[r2SCAN] an O vacancy holding one H in amorphous InGaZnO4 of low density (5.24 g/cm³), charge 0, with H bonded to Ga at 1.55 Å, and 2.69 Å from the nearest O (remark: a learned potential made the glass): QB(H) = -0.40 e
[r2SCAN] single hydrogen atom at an oxygen vacancy site in amorphous In-Ga-Zn oxide, cation ratio In:Ga:Zn = 1:4:1, charge: 0, H–Ga bonds: 1.82 Å and 1.85 Å, nearest O to H: 2.64 Å (remark: a learned potential made the glass): QB(H) = -0.47 e
[r2SCAN] interstitial H in amorphous In-Ga-Zn oxide (In:Ga:Zn = 1:3:2), charge 0, with H bonded to In at 2.25 Å, and 2.32 Å from the nearest O (remark: a learned potential made the glass): QB(H) = -0.05 e
[r2SCAN] substitutional hydrogen on an oxygen site (H_O) in amorphous Ga2O3, Ga-bound H in charge state 0, bond length 1.56 Å, min. H···O separation 2.79 Å (remark: a learned potential made the glass): QB(H) = -0.42 e
[r2SCAN] additional H atom in a-Ni50Zr50, in one cell, at the highest saddle of the easiest endless path, with nearby atoms Ni 1.65, Zr 2.06, Zr 2.08, Zr 2.14 Å away (remark: a learned potential made the glass): partial charge on hydrogen from Bader analysis = -0.61 e, approximate partial atomic volume of hydrogen = 2.6 Å^3, max. displacement u_max of the host atoms (reached by Zr) = 0.10 Å
[r2SCAN] InAs in F-43m, hydrogen interstitial at a coherent twin boundary (CTB) lying on (111), twinned by rotation, not reflection, net charge +1: Bader charge on H at the most stable fault site = -0.32 e, nearest-neighbour distance of H at the lowest-energy site in the fault = 1.534 Å, Bader charge on H in the bulk-like region far from the fault = -0.32 e, distance between H and its closest neighboring atom, far from the fault = 1.532 Å
[r2SCAN] O vacancy holding one H in amorphous In-Ga oxide (In:Ga = 1:1), q = 0, d(H–Ga) = 1.63 Å, d(H–In) = 2.14, 2.43 Å, nearest H···O = 2.57 Å (remark: a learned potential made the glass): QB(H) = -0.44 e
[r2SCAN] amorphous indium gallium zinc oxide (In:Ga:Zn = 5:1:6 in atomic ratio) with interstitial hydrogen, charge: 0, H–Zn bonds: 1.67 Å and 1.73 Å, nearest O to H: 2.38 Å (remark: a learned potential made the glass): QB(H) = -0.20 e
[r2SCAN] H interstitial in amorphous In-Zn-O (In:Zn = 1:1), q = 0, H–Zn = 1.71 Å, H–In = 2.09 Å, nearest O at 2.23 Å from H (remark: a learned potential made the glass): QB(H) = -0.22 e
[r2SCAN] AlN in P63mc, decohesion at a (10-10) layer of interstitial hydrogen atoms, wurtzite structure, 12.95 H per nm² or 2 per primitive cell of the plane, neutral cell, cut between atomic planes 1.79 Å apart, with Al and N outermost on both sides, with H in the crystal before cleaving (remark: the guests' form in the crystal is probably only metastable): H QTAIM charge (lower of 2 unique values) = -0.26 e, q_Bader(H), higher of 2 distinct values = 0.08 e, nearest-neighbor H-H distance = 0.737 Å, length increase ΔL perpendicular to the sheet = 0.16 Å
[r2SCAN] O vacancy holding one H in amorphous Ga-Zn oxide (Ga:Zn = 5:1), Ga-bound H in charge state 0, bond length 1.59 Å, min. H···O separation 2.53 Å (remark: a learned potential made the glass): QB(H) = -0.44 e